Computed values

With r²SCAN on HSE06 geometries, we obtain for an Al monovacancy in α-alumina [R-3c] (charge +1, spin 1, about C1 symmetry, nucleus: Al with 6 O at 1.81 to 2.00 Å, 1.93 Å from the atom with the most spin) (remark: the state is in doubt) a quadrupole coupling eQVzz/h of ²⁷Al of 4.20 MHz and a net spin on the atom (in its Voronoi cell) of -0.006 electrons.
Calculations on Al-site As in wurtzite aluminum nitride (charge -1, spin 1/2, about Cs symmetry, nucleus: Al with 4 N at 1.82 to 1.91 Å, 3.43 Å from the atom with the most spin) with r²SCAN on HSE06 geometries (remark: this charge is never the stable one) yield a quadrupole coupling eQVzz/h of ²⁷Al of -4.35 MHz and a net spin on the atom (in its Voronoi cell) of 0.008 electrons.